DFT results

HCl adsorbed on the hydroxylated monoclinic ZrO2 (-111) surface (4.5 bridging OH/nm²), coverage 0.75 per nm², reacted: split into Cl (on Zr) and H (on O), 1 Cl-H bond opened by HSE06-D3//r²SCAN+rVV10 (remark: not checked against measurements) => adsorption energy with surface reaction, referenced to the gas-phase molecule (exothermic negative) -1.96 eV
polar orthorhombic HfO2 (space group Pca2_1) with 12.5% of the cations replaced by Ga and 12.5% by Ta, stress-free, one quasi-random Hf24Ga4Ta4O64 cell, uniform polarization reversal with oxygen crossing the cation planes, through Pbcm by HSE06 on r²SCAN+rVV10 geometries (remark: not checked against measurements) => energy barrier for polarization reversal 180.2 meV per formula unit
amorphous indium-zinc oxide (1:1 In:Zn), In atom (neighbours O at 2.01, 2.07, 2.10, 2.24 and 2.35 Å; nearest metal Zn at 2.99 Å), defect-free, quenched sample 2 by r²SCAN ΔSCF (remark: not checked against measurements; a learned potential made the glass) => In 3d BE shift vs. mean In BE of the defect-free film 0.05 eV
alpha-Al2O3, substitutional bromine on the oxygen site (Br_O) by DD-RSH-CAM (remark: a lower state may be missing; the carriers may be the host's own; a charge may not be stable; the host's gap may be too wide; this method missed its lab check) => ε(3+/1+) − E_v 1.75 eV, E_c − ε(3+/1+) 8.23 eV
the reaction Ru(C6H6)(chd)* → Ru(cyclo[CCHCHCHCHCH])(chd)* + H* on Ru(0001) precovered with 3.8 CO per nm², 1.59 nm² cell, chd: 1,3-cyclohexadiene by harmonic transition-state theory on RPBE//rev-vdW-DF2 (remark: any barrier to entering the layer is left out) => log10 of the reactive sticking probability at 300 °C, assuming no blocking by the layer -11.4
the gas-phase ligand exchange Ir(EtCp)(chd) + AlH3 → IrH(chd) + AlH2(EtCp), chd: 1,3-cyclohexadiene by transition-state theory with Eckart tunneling on PW6B95-D3(BJ)//ωB97X-D3(BJ) (remark: not checked against measurements; in ωB97M-V at 300 °C it's limited by the products' separation, so only an upper bound) => log₁₀ of the second-order rate constant (cm³ molecule⁻¹ s⁻¹) in the infinite-pressure limit at 100 °C -28.0, log₁₀ of the second-order rate constant (cm³ molecule⁻¹ s⁻¹) in the infinite-pressure limit at 200 °C -23.4, log₁₀ of the second-order rate constant (cm³ molecule⁻¹ s⁻¹) in the infinite-pressure limit at 300 °C -20.4, log₁₀ of the second-order rate constant (cm³ molecule⁻¹ s⁻¹) in the infinite-pressure limit at 400 °C -18.3
bare Mo(110), inhibitor layer of phenol (bound by phenol → C6H5O* + ½ H2), 1.54 nm² cell by rev-vdW-DF2//r²SCAN+rVV10 (remark: r2SCAN+rVV10 missed its lab check on layers' densities and losses) => areal density at saturation (limit: no sites left, or further molecules bound more than 2.0 eV less strongly than the first) 2.6 molecules per nm²
Na_i in amorphous ZnSnO3, charge +1, mean over cells by r2SCAN meta-GGA (remark: a learned potential made the glass) => q_Bader(Na) at the starting point of migration 0.87 e, net spin moment at the initial site of the migration path 0 μ_B, Na nearest-neighbor distance before migration 2.21 Å, E_strain of the glass (initial state of migration) 0.63 eV
the gas-phase reaction CH3CH(CH3)CH(CH3)CH3 → 2 CH3CHCH3 by a collision-limit estimate on ωB97M-V//PBE0-D3(BJ) with Lindemann falloff (remark: not checked against measurements) => log10 of the upper-bound first-order rate constant (s⁻¹) at 300 °C under 100 Pa of N2 -10.7
the gas-phase reaction Zr(MeCp)2Me(OMe) + H2O → Zr(MeCp)Me(OH)(OMe) + MeCpH by PBE0-D3(BJ) (remark: not checked against measurements) => reaction enthalpy at 298 K 25.8 kJ/mol, reaction entropy ΔS_r (298 K, 1 bar) 63 J/(mol K)
Re(0001) with a terrace F coverage of 3.8 nm⁻², etch step *ReF + *F → ReF2(g) (the Re is an adatom, and takes F from the terrace), 1.05 nm² cell by RPBE//r²SCAN+rVV10 (remark: not checked against measurements; the open-shell product is less sure) => ΔE_rxn (to separated products) 4.14 eV, desorption energy of the product molecule 4.52 eV, desorption energy of the gaseous product from its lowest adsorbed form found 4.60 eV
the asymmetric 52.2° grain boundary (3 -4 0)/(2 -11 10) (Σ75) in CsCl-type RuAl by r2SCAN meta-GGA (remark: not checked against measurements) => grain boundary energy (γ_gb) 1.7 J m⁻²
gas-phase electron-impact dissociative ionization e + SnCl3(OH) → SnCl2(OH)⁺ + Cl + 2e by PBE0-D3(BJ)//ωB97X-D3(BJ) (remark: not checked against measurements) => thermochemical threshold at 0 K 12.03 eV
unsupported (010) nanosheet comprising 4 cationic layers of orthorhombic Pca21-Hf0.5Zr0.5O2, polar axis c, Hf and Zr in alternate planes, bare by r²SCAN+rVV10 (remark: not checked against measurements) => film-center polar displacement along the bulk polar direction divided by the bulk polar displacement 114 %, modulus of the in-plane polar displacement u_IP (cations relative to anions, slab centre) 0.330 Å, out-of-plane polar displacement of cations relative to anions at the film centre (magnitude) 0.000 Å
Al(acac)Cl adsorbed on Al/Sc-terminated Al3Sc(111), acac: acetylacetonate by r²SCAN+rVV10//rev-vdW-DF2 (remark: the same calculation in rev-vdW-DF2 missed its lab check; some starts fell apart, so it may be short-lived) => formation energy relative to Al(s), CH4(g), H2O(g), HCl(g) and H2(g) 1.68 eV
gaseous TaO2I, name: iododioxotantalum by CCSD(T)//ωB97X-D3(BJ) (remark: not checked against measurements; probably a little low, as the bonds to iodine come out too short) => EA_vert 2.57 eV, anion VDE 2.88 eV